{"formula": "RuFeSe₄", "sg": "No. 10", "xc": "r²SCAN", "shear modulus (Hill average) [GPa]": 94.44, "Young's modulus (Hill average) [GPa]": 228.6, "Poisson's ratio (Hill average)": 0.210, "longitudinal speed of sound in a polycrystal [km/s]": 5.862, "transverse speed of sound in a polycrystal [km/s]": 3.551}
{"formula": "Pb2Cd3ZnSe6", "sg": "P4/mmm", "case": "at 1.5 GPa", "xc": "optB88-vdW", "calculated band gap [eV]": 0.00}
{"formula": "YSc₂In₂N₅", "sg": "No. 8", "xc": "PBE0+D3(BJ)-ATM", "remark": "doubtful: it includes the strain energy of another functional's geometry", "energy relative to the C2/m order [meV/atom]": 7.050}
{"formula": "Ta₄NiP", "sg": "No. 124", "xc": "GGA-PBE", "formation energy [eV/atom]": -0.47}